Calculated properties

We ran r2SCAN on VCuSn4 (P4/mcc) and found that its calculated SOC-corrected band gap is 0.00 eV.

We ran r2SCAN on SrIn$_2$Ga$_2$ (I4/mmm, No. 139) and found that its ħω_p (intraband, unscreened) is 4.49 eV, its smallest principal value of unscreened ħω_p is 3.04 eV, its lowest plasmon excitation energy is 11.88 eV, its opaque-surface solar absorptance α$_{sol}$ is 37 %, its luminous transmittance T$_{lum}$ for a 10 nm thin film is 14 % and its spectral width of the hyperbolic regime is 0.11 eV.

We ran r2SCAN on Y$_6$S$_5$ (C2/m, No. 12) and found that its bare plasma frequency ω$_{pl}$ is 2.77 eV, its √⟨v_F²⟩ is 3.94 ×10⁵ m/s, its product of electrical resistivity ρ and carrier mean free path λ is 27.0 ×10⁻¹⁶ Ω m², its plasma frequency along the direction where it is lowest is 2.61 eV, its maximum plasma frequency is 2.98 eV and its figure of merit ρλ along the optimal transport axis is 24.3 ×10⁻¹⁶ Ω m².

When La$_4$CuAl$_3$ (P4/mmm, No. 123) is calculated with r2SCAN, the elastic tensor component C$_{11}$ is 72.8 GPa, the elastic tensor component C$_{12}$ is 31.9 GPa, the elastic tensor component C$_{13}$ is 45.1 GPa, the elastic tensor component C$_{33}$ is 71.0 GPa, the elastic tensor component C$_{44}$ is 36.8 GPa and the elastic tensor component C$_{66}$ is 46.3 GPa.

We ran r2SCAN on Np6PuO12 (R-3) and found that its cell volume per atom is 15.3 Å³/atom.

When BiFeSe (P2$_1$/c, No. 14) is calculated with r2SCAN, the cell volume per atom is 22.0 Å³/atom.

When Sc$_6$MnCo$_2$ (Immm, No. 71) is calculated with r2SCAN, the net magnetization is 0.00 μB/atom.

When Ca$_5$Ni$_2$As (I4/mcm, No. 140) is calculated with r2SCAN, the bulk modulus B is 41 GPa.

We ran r2SCAN on Na$_2$Ra$_4$W$_2$O$_{11}$ (Amm2, No. 38) and found that its per-atom electron population of the occupied W(5d) states is 3.1, its band center ε_5d − E$_{VBM}$ of occupied W states is -3.77 eV, its per-atom electron population of the occupied O(2p) states is 5.1 and its band center ε_2p − E$_{VBM}$ of occupied O states is -1.79 eV.

When NH$_4$NaPO$_3$F·H$_2$O (Pc, No. 7) is calculated with r2SCAN+rVV10 shifted to the HSE06 gap, the refractive index n (λ → ∞) is 1.48, the high-frequency dielectric constant ε$_∞$ is 2.19, the index of refraction at 589 nm is 1.49, the Δn(λ → ∞) is 0.023, the birefringence at 589 nm is 0.024 and the Abbe number is 85.

We ran r2SCAN on Ba$_6$Al$_5$N (R$\bar{3}$c, No. 167) and found that its formation enthalpy is -0.40 eV/atom.

We ran r2SCAN on TiTaMoMn (F$\bar{4}$3m, No. 216) and found that its cell volume per atom is 15.4 Å³/atom.

When Ti$_4$AlGeN$_2$ (P$\bar{6}$m2, No. 187) is calculated with r2SCAN, the formation enthalpy is -1.29 eV/atom.

When Al(HPO$_4$)(H$_2$PO$_4$)·4H$_2$O (P2$_1$, No. 4) is calculated with r2SCAN+rVV10, the CB effective mass m$_n$* within the layers is 0.50 m₀, the electron DOS effective mass is 0.50 m₀, the effective DOS N$_c$ (T = 300 K) is 8.8e+18 per cm³, the energy offset of the second conduction band from the first is 2.32 eV, the hole effective mass m$_h$* is 14 m₀ and the in-plane hole effective mass is 9.6 m₀.

When Zr$_5$Co$_4$Pt (P4/mmm, No. 123) is calculated with r2SCAN, the elastic tensor component C$_{11}$ is 196 GPa, the elastic tensor component C$_{12}$ is 104 GPa, the elastic tensor component C$_{13}$ is 112 GPa, the elastic tensor component C$_{33}$ is 203 GPa, the elastic tensor component C$_{44}$ is 58.8 GPa and the elastic tensor component C$_{66}$ is 60.2 GPa.

When MnBO3 (P21/m) is calculated with r2SCAN+U, the d$_{NN}$(B–O) is 1.37 angstrom and the d$_{NN}$(Mn–O) is 1.89 angstrom.